Simulation summary

B3LYP-D4/C-PCM with no outer waters predicts that [PtCl3(OH)]2- (solvent: water) (square planar, spin multiplicity 1) has a shortest bond length from Pt to Cl of 2.356 Å, a longest bond length from Pt to Cl of 2.373 Å and a bond length from Pt to hydroxide of 2.036 Å.
B3LYP-D4/C-PCM with no outer waters predicts that the [PtCl5(H2O)]⁻ anion in water (octahedral structure, 2S + 1 = 1) has a shortest bond length from Pt to Cl of 2.301 Å, a longest bond length from Pt to Cl of 2.365 Å and a bond length from Pt to water of 2.124 Å.